amorphous In-Ga oxide (In:Ga = 1:2), Ga atom (bonded to 6 O; 3.76 Å from the defect) at an O vacancy holding two H (charge 0; as two H on metals; the missing O was bonded to 2 In and 1 Ga; nearest metals Ga at 1.9 Å, Ga at 2.7 Å, In at 2.9 Å, Ga at 3.2 Å and In at 3.3 Å) | r2SCAN meta-GGA (remark: such values missed their lab check; a learned potential made the glass) | ⁷¹Ga quadrupole coupling constant (C_Q): 16.4 MHz | η (EFG): 0.15
melt-quenched amorphous InGaZnO4 (quench rate 3 K/ps), Ga atom (neighbours O at 1.82, 1.84, 1.88 and 1.89 Å; nearest metal Zn at 3.11 Å; 2.24 Å from the defect) at interstitial H (charge +1; as a hydroxyl; nearest metals Ga at 2.2 Å, Zn at 2.4 Å, Zn at 2.4 Å, Zn at 2.5 Å and In at 2.7 Å) | r2SCAN meta-GGA (remark: such values missed their lab check; a learned potential made the glass) | ⁷¹Ga quadrupole coupling constant (C_Q): 16.2 MHz | η (EFG): 0.40
amorphous In-Ga-Zn oxide (In:Ga:Zn = 2:1:2), Ga atom (bonded to 5 O at 1.83 to 2.09 Å), defect-free, quenched sample 7 | LAK on r2SCAN geometries (remark: such values missed their lab check; a learned potential made the glass) | ⁷¹Ga quadrupole coupling constant (C_Q): -18.8 MHz
Ga-Zn-O in the amorphous phase (Ga:Zn at. ratio 5:1), Ga atom (with a share of the trapped electrons; neighbours O at 1.92, 1.98 and 2.09 Å; nearest metal Zn at 2.47 Å; 3.84 Å from the defect) at interstitial H (charge -1; as a hydroxyl; nearest metals Ga at 2.5 Å, Zn at 2.6 Å, Ga at 2.7 Å, Zn at 2.8 Å and Ga at 3.0 Å) | LAK on r2SCAN geometries (remark: such values missed their lab check; a learned potential made the glass; metals trap two of the electrons) | ⁷¹Ga quadrupole coupling constant (C_Q): -35.1 MHz | η (EFG): 0.64
a-In–Ga–Zn–O with cation ratio In:Ga:Zn = 3:2:1, Ga atom (with a share of the trapped electrons; neighbours O at 1.84, 1.91 and 1.96 Å; nearest metal Ga at 2.54 Å; 3.81 Å from the defect) at an O vacancy holding one H (charge -1; as H on metal; the missing O was bonded to 2 In and 2 Ga; nearest metals Ga at 1.7 Å, Ga at 1.9 Å, In at 2.9 Å, In at 3.4 Å and In at 3.4 Å) | r2SCAN meta-GGA (remark: such values missed their lab check; a learned potential made the glass; it may ionize in a larger cell; metals trap two of the electrons, and in HSE06 such forms are almost never as stable as charge +1; includes a lasting rearrangement of the glass) | ⁷¹Ga quadrupole coupling constant (C_Q): 14.5 MHz | η (EFG): 0.76
Ga-Zn-O in the amorphous phase (Ga:Zn at. ratio 1:1), Ga atom (bonded to 4 O; 1.99 Å from the defect) at an O vacancy (charge +2; the missing O was bonded to 2 Ga and 1 Zn; nearest metals Ga at 2.0 Å, Ga at 2.1 Å, Zn at 2.1 Å, Ga at 2.2 Å and Ga at 3.2 Å) | HSE06 on r2SCAN geometries (remark: such values missed their lab check; a learned potential made the glass; includes a lasting rearrangement of the glass) | ⁷¹Ga quadrupole coupling constant (C_Q): 41.6 MHz
In-Ga-O in the amorphous phase (In:Ga at. ratio 1:5), Ga atom (neighbours O at 1.82, 1.85, 1.90 and 1.90 Å; nearest metal Ga at 3.11 Å; 2.47 Å from the defect) at interstitial H (charge +1; as a hydroxyl; nearest metals Ga at 2.3 Å, Ga at 2.5 Å, Ga at 2.6 Å, Ga at 3.0 Å and Ga at 3.2 Å) | LAK on r2SCAN geometries (remark: such values missed their lab check; a learned potential made the glass) | ⁷¹Ga quadrupole coupling constant (C_Q): -15.2 MHz | η (EFG): 0.84
a-In–Ga–Zn–O with cation ratio In:Ga:Zn = 2:1:3, Ga atom (bonded to 4 O at 1.81 to 1.97 Å), no defects, quench #7 | LAK on r2SCAN geometries (remark: such values missed their lab check; a learned potential made the glass; the sign means little, as η is near 1) | ⁷¹Ga quadrupole coupling constant (C_Q): 22.9 MHz